low-density amorphous InGaZnO₄ (5.53 g/cm³), O atom (bonded to 1 Ga and 2 Zn; 3.32 Å from the defect) at an O vacancy holding one H (charge -1; as H on metal; the missing O was bonded to 1 Ga and 2 Zn; nearest metals Ga at 1.8 Å, Zn at 2.1 Å, Zn at 2.6 Å, In at 2.9 Å and Ga at 3.1 Å) by r2SCAN (remark: such values missed their lab check; a learned potential made the glass; the structure isn't a minimum in HSE06; it may ionize in a larger cell; metals trap two of the electrons, and in HSE06 such forms are almost never as stable as charge +1; includes a lasting rearrangement of the glass; the sign means little, as η is near 1) => C_Q(¹⁷O) -4.81 MHz, η (EFG) 0.93
amorphous In-Ga-Zn oxide (In:Ga:Zn = 2:2:1), O atom (bonded to 4 In; 3.26 Å from the defect) at interstitial H (charge -1; as H on metal; nearest metals In at 1.9 Å, In at 2.0 Å, Ga at 2.6 Å, Ga at 3.1 Å and In at 3.1 Å) by LAK on r²SCAN geometries (remark: such values missed their lab check; a learned potential made the glass; usually not the lowest form at this charge) => C_Q(¹⁷O) 2.40 MHz
amorphous mixed oxide of indium, gallium and zinc in the atomic proportions 2:1:1, O atom (bonded to 1 In, 1 Ga and 1 Zn; 2.80 Å from the defect) at an O vacancy (charge +2; the missing O was bonded to 4 In; nearest metals In at 2.1 Å, In at 2.5 Å, In at 2.6 Å, In at 2.7 Å and Zn at 3.6 Å) by HSE06 on r²SCAN geometries (remark: such values missed their lab check; a learned potential made the glass) => C_Q(¹⁷O) 3.96 MHz
amorphous In-Zn-O with In:Zn = 1:2, O atom (bonded to 1 In and 3 Zn; 3.25 Å from the defect) at an O vacancy holding two H (charge +2; as one H on metal and a hydroxyl; the missing O was bonded to 2 In and 2 Zn; nearest metals Zn at 2.0 Å, In at 2.1 Å, In at 2.6 Å, Zn at 3.0 Å and Zn at 3.0 Å) by LAK on r²SCAN geometries (remark: such values missed their lab check; a learned potential made the glass; the sign means little, as η is near 1) => C_Q(¹⁷O) 2.15 MHz
amorphous mixed oxide of indium, gallium and zinc in the atomic proportions 5:1:3, O atom (bonded to 4 In; 2.70 Å from the defect) at interstitial H (charge -1; as H on metal; nearest metals In at 1.8 Å, In at 2.1 Å, Zn at 2.3 Å, In at 3.2 Å and In at 3.3 Å) by LAK on r²SCAN geometries (remark: such values missed their lab check; a learned potential made the glass; usually not the lowest form at this charge; includes a lasting rearrangement of the glass) => C_Q(¹⁷O) 2.96 MHz
non-crystalline Ga₂O₃, O atom (bonded to 3 Ga; 2.57 Å from the defect) at interstitial H (charge -1; as H on metal; nearest metals Ga at 1.6 Å, Ga at 1.7 Å, Ga at 2.5 Å, Ga at 2.6 Å and Ga at 3.2 Å) by r2SCAN (remark: such values missed their lab check; a learned potential made the glass; usually not the lowest form at this charge) => C_Q(¹⁷O) 5.09 MHz, η (EFG) 0.86
amorphous mixed oxide of indium, gallium and zinc in the atomic proportions 2:1:2, O atom (bonded to 1 In and 3 Zn; 3.32 Å from the defect) at an O vacancy (charge 0; the missing O was bonded to 1 In and 2 Ga; nearest metals Ga at 1.6 Å, Ga at 1.6 Å, In at 2.7 Å, Ga at 3.2 Å and Zn at 3.3 Å) by r2SCAN (remark: such values missed their lab check; a learned potential made the glass) => C_Q(¹⁷O) -3.75 MHz, η (EFG) 0.55
amorphous Ga-Zn-O with Ga:Zn = 1:5, O atom (bonded to 1 Ga and 2 Zn; 3.06 Å from the defect) at interstitial H (charge +1; as a hydroxyl; nearest metals Zn at 2.4 Å, Zn at 2.6 Å, Zn at 2.6 Å, Zn at 3.0 Å and Ga at 3.0 Å) by HSE06 on r²SCAN geometries (remark: such values missed their lab check; a learned potential made the glass) => C_Q(¹⁷O) -4.65 MHz
amorphous mixed oxide of indium, gallium and zinc in the atomic proportions 1:1:4, O atom (bonded to 1 In, 1 Ga and 1 Zn at 1.86 to 2.06 Å), no defects, quench #1 by HSE06 on r²SCAN geometries (remark: such values missed their lab check; a learned potential made the glass) => C_Q(¹⁷O) 5.62 MHz
amorphous In-Ga oxide (In:Ga = 1:1), O atom (neighbours Ga at 1.85 Å (which has 4 O), In at 2.04 Å (4 O), In at 2.14 Å (6 O); H at 2.26 Å; 2.26 Å from the defect) at interstitial H (charge -1; as H on metal; nearest metals Ga at 1.5 Å, In at 1.9 Å, In at 3.1 Å, Ga at 3.2 Å and Ga at 3.2 Å) by LAK on r²SCAN geometries (remark: such values missed their lab check; a learned potential made the glass; usually not the lowest form at this charge) => C_Q(¹⁷O) 3.30 MHz, η (EFG) 0.80
amorphous In-Ga-Zn oxide (In:Ga:Zn = 1:4:1), O atom (bonded to 1 In, 1 Ga and 2 Zn at 1.88 to 2.14 Å), defect-free, quenched sample 1 by r²SCAN with semicore states (remark: such values missed their lab check; a learned potential made the glass) => C_Q(¹⁷O) -1.14 MHz
amorphous mixed oxide of indium, gallium and zinc in the atomic proportions 1:3:6, O atom (bonded to 1 In and 3 Zn; to 1 In and 2 Zn without the defect; 3.38 Å from the defect) at interstitial H (charge +1; as a hydroxyl; nearest metals Zn at 2.5 Å, Zn at 2.7 Å, In at 2.7 Å, Zn at 2.7 Å and Ga at 2.8 Å) by r2SCAN (remark: such values missed their lab check; a learned potential made the glass; includes a lasting rearrangement of the glass) => C_Q(¹⁷O) 2.23 MHz, η (EFG) 0.52
amorphous In-Ga-Zn oxide (In:Ga:Zn = 5:1:6), O atom (bonded to 1 In and 2 Zn; 2.90 Å from the defect) at an O vacancy holding one H (charge +1; as H on metal; the missing O was bonded to 1 In, 1 Ga and 1 Zn; nearest metals Ga at 1.8 Å, Zn at 2.0 Å, In at 2.5 Å, Zn at 3.3 Å and In at 3.8 Å) by r2SCAN (remark: such values missed their lab check; a learned potential made the glass) => C_Q(¹⁷O) 3.29 MHz, η (EFG) 0.57
amorphous In-Ga-Zn oxide (In:Ga:Zn = 10:1:1), O atom (bonded to 2 In and 1 Ga; 3.60 Å from the defect) at interstitial H (charge +1; as a hydroxyl; nearest metals Zn at 2.2 Å, In at 2.5 Å, In at 2.6 Å, In at 2.7 Å and In at 2.9 Å) by LAK on r²SCAN geometries (remark: such values missed their lab check; a learned potential made the glass) => C_Q(¹⁷O) 3.83 MHz
amorphous mixed oxide of indium, gallium and zinc in the atomic proportions 4:1:1, O atom (bonded to 3 In and 1 Zn; 2.81 Å from the defect) at an O vacancy holding one H (charge -1; as H on metal; the missing O was bonded to 3 In and 1 Zn; nearest metals Zn at 1.6 Å, In at 2.1 Å, In at 2.2 Å, In at 3.6 Å and In at 3.7 Å) by HSE06 on r²SCAN geometries (remark: such values missed their lab check; a learned potential made the glass; it may ionize in a larger cell; metals trap two of the electrons, and in HSE06 such forms are almost never as stable as charge +1; includes a lasting rearrangement of the glass) => C_Q(¹⁷O) 4.61 MHz
amorphous mixed oxide of indium, gallium and zinc in the atomic proportions 3:1:2, O atom (bonded to 3 In and 1 Zn at 1.96 to 2.31 Å), no defects, quench #6 by r2SCAN (remark: such values missed their lab check; a learned potential made the glass) => C_Q(¹⁷O) 2.45 MHz, η (EFG) 0.61